crystal  symmetry  case  functional  calculated band gap [eV]  experiment
BiAs  C2/m  -  vdW-DF-cx  0.00  -
TaWCN  Cm  -  PBE  0.00  -
δ-titanium nitride(110) surface  -  8.9 Å thick  revPBE  0.00  bulk TiN (rock-salt (B1), Fm-3m): band gap = 0 eV (a metal, no gap)
alpha-gallium nitride(10-10) surface  -  11.0 Å thick  LAK  2.14  bulk GaN (2H, P63mc): band gap = 3.39 eV (300 K)
orthorhombic TiZrGe2Si2  F222  -  r2SCAN  0.00  -
rhombohedral MgZnHf2O6  R3  -  GW (G0W0@PBEsol)  5.97  -
zinc-blende AlP  F-43m  -  r2SCAN  1.93  band gap = 2.4 eV (cubic, 298 K)
2H-Si0.5Ge0.5(11-20) surface  -  H-passivated thin film, t = 9.9 Å  HSE06@PBE  1.93  Si0.5Ge0.5 (alloy, amorphous): optical gap = 1.43 eV (film, hydrogenated a-Si,Ge:H, about 50 at.% Ge, magnetron sputtered, Tauc plot)